Mg2PbZnTe4 (Pm) (+0.5% uniaxial strain along [100]) was studied in HSE06 hybrid DFT, where its theoretical band gap equals 1.25 eV. Within r2SCAN meta-GGA, Cu3Sn (P63/mmc) (+3% shear strain between [0001] and [11-20]) is found to have an energy relative to the unstrained cell of 2.791 meV/atom and a shear stress of 2.020 GPa. Within r2SCAN0, GaBP₂ (R3m) is found to have a theoretical band gap of 2.04 eV. TiIrCoCu (F4̄3m) was studied in r2SCAN meta-GGA, where its formation energy equals -0.33 eV/atom.